{"compound": "Sr2IrGe", "space_group": "Amm2, #38", "system": "(010) surface, 11.8 Å thick film", "method": "r²SCAN+SOC", "density of states within about 0.2 eV of the Fermi level [states/eV per atom]": 0.622}
{"compound": "Pd4Au5", "space_group": "Immm, #71", "method": "HSE06", "density of states within about 0.2 eV of the Fermi level [states/eV per atom]": 0.268}
{"compound": "ThN", "system": "(001)-oriented film, ~13 Å thick, outermost Th replaced by Zr", "method": "HISS", "density of states within about 0.2 eV of the Fermi level [states/eV per atom]": 0.324}
{"compound": "Hf2CN", "space_group": "I41/amd", "method": "HSE06", "density of states within about 0.2 eV of the Fermi level [states/eV per atom]": 0.175}
{"compound": "CaPtCuGa2", "space_group": "I-4m2, #119", "system": "(100) surface, 8.2 Å thick film", "method": "PBEsol", "density of states within about 0.2 eV of the Fermi level [states/eV per atom]": 0.430}
{"compound": "SrCa2Au", "space_group": "P4mm", "system": "(110) surface, 5.3 Å film", "method": "r2SCAN", "density of states within about 0.2 eV of the Fermi level [states/eV per atom]": 0.988}
{"compound": "Pd4Cu", "space_group": "I4/mmm, #139", "system": "(110) surface, 5.8 Å thick film", "method": "r²SCAN+D3(BJ)", "remark": "doubtful", "density of states within about 0.2 eV of the Fermi level [states/eV per atom]": 1.599}
{"compound": "Ir6Zn5Ge", "space_group": "Cmmm, #65", "system": "(010) surface, 6.4 Å thick film", "method": "r2SCAN", "density of states within about 0.2 eV of the Fermi level [states/eV per atom]": 0.641}
{"compound": "TiNbCN", "space_group": "C2/m, #12", "system": "(100) surface, 8.7 Å thick film", "method": "PBEsol", "density of states within about 0.2 eV of the Fermi level [states/eV per atom]": 0.418}
{"compound": "CaAg3Ga3", "space_group": "P21/m", "system": "(010) surface, 10.9 Å film", "method": "r2SCAN", "density of states within about 0.2 eV of the Fermi level [states/eV per atom]": 0.399}
{"compound": "LaVO3", "space_group": "Pnma", "system": "(100) surface, 8.2 Å film", "method": "EV93", "remark": "not the ground state", "density of states within about 0.2 eV of the Fermi level [states/eV per atom]": 0.481, "spin polarisation near the Fermi level [%]": 100, "largest spin moment on one atom [μB]": 1.797}
{"compound": "ZrTaSi", "system": "(001)-oriented film, approximately 7 Å thick, indexed in the ordered unit cell, with Hf on the outermost Zr sites", "method": "r2SCAN", "density of states within about 0.2 eV of the Fermi level [states/eV per atom]": 0.550}
{"compound": "PtNi2", "space_group": "C2/m, #12", "system": "(010) surface, 7.3 Å thick film", "method": "HSE06", "remark": "doubtful: the run may have ended in a false, metastable or unconverged electronic or spin state", "density of states within about 0.2 eV of the Fermi level [states/eV per atom]": 0.293, "spin polarisation near the Fermi level [%]": -29.79, "largest spin moment on one atom [μB]": 1.217}
{"compound": "Ir2Pt", "system": "(010)-oriented film, ~12 Å thick, outermost Ir replaced by Rh", "method": "r2SCAN", "density of states within about 0.2 eV of the Fermi level [states/eV per atom]": 1.113}
{"compound": "Ti6O", "space_group": "Cmmm, #65", "method": "r2SCAN", "density of states within about 0.2 eV of the Fermi level [states/eV per atom]": 0.705}
{"compound": "Hf2Zr2Nb3N7", "space_group": "C2/m, #12", "system": "(001) surface, 14.0 Å thick film", "method": "r2SCAN", "density of states within about 0.2 eV of the Fermi level [states/eV per atom]": 0.335}
{"compound": "VCu2", "space_group": "I4/mmm, #139", "system": "(001) surface, 11.3 Å thick film", "method": "HSE06", "density of states within about 0.2 eV of the Fermi level [states/eV per atom]": 0.864}
{"compound": "SrCaAuAl", "space_group": "Amm2", "system": "(110) surface, 6.2 Å film", "method": "HSE06", "density of states within about 0.2 eV of the Fermi level [states/eV per atom]": 0.631}
{"compound": "Ti2Ga", "space_group": "Cmcm", "system": "(001) surface, 11.3 Å film", "method": "PBEsol", "density of states within about 0.2 eV of the Fermi level [states/eV per atom]": 1.328}
{"compound": "WMo8", "space_group": "I4/mmm", "system": "(101) surface, 8.9 Å film", "method": "r²SCAN+SOC", "density of states within about 0.2 eV of the Fermi level [states/eV per atom]": 0.814}
{"compound": "Au2Ag", "space_group": "Pnma, #62", "system": "(100) surface, 8.7 Å thick film", "method": "r²SCAN+SOC", "remark": "doubtful", "density of states within about 0.2 eV of the Fermi level [states/eV per atom]": 0.283}
{"compound": "HfZrAg", "space_group": "P4/mmm, #123", "system": "(110) surface, 6.8 Å thick film", "method": "LDA", "density of states within about 0.2 eV of the Fermi level [states/eV per atom]": 1.506}
{"compound": "CoCuInBi", "space_group": "Pmc21, #26", "system": "(110) surface, 6.4 Å thick film", "method": "r2SCAN", "density of states within about 0.2 eV of the Fermi level [states/eV per atom]": 0.471, "spin polarisation near the Fermi level [%]": -23.78, "largest spin moment on one atom [μB]": 1.518}
{"compound": "TiPdZnAl", "space_group": "F-43m, #216", "system": "(110) surface, 8.7 Å thick film", "method": "r²SCAN+SOC", "density of states within about 0.2 eV of the Fermi level [states/eV per atom]": 0.413}